RPBE on rescaled PBEsol geometries run on MoSi2, surface step with line direction [3-31] on the (110) plane, C11b, no reconstruction, single-height step (remark: the same calculation in r2SCAN+rVV10 missed its lab check) finished: E_step per unit length (extrapolated to L → ∞ from terrace widths L = 3.4–10.2 Å) = 104.8 meV/Å
harmonic transition-state theory on r²SCAN+rVV10//rev-vdW-DF2 run on Si2H6(ads) → SiH3SiH2(ads) + H(ads) over O-precovered (13.4 per nm²) Ru/Si-terminated RuSi(110) of the CsCl type, slab area 0.97 × 10⁻¹⁴ cm² per cell (remark: the same calculation in rev-vdW-DF2 missed its lab check on clean surfaces' barriers; the layer has a lower arrangement that the search missed; the saddle has no imaginary mode on a rigid slab; the surface itself rearranges; may include a further rebuilding of the surface; any barrier to entering the layer is left out; DFT didn't follow the whole path) finished: base-10 logarithm of the reaction probability per incident gas molecule at 300 °C, if not blocked by the layer = -1.9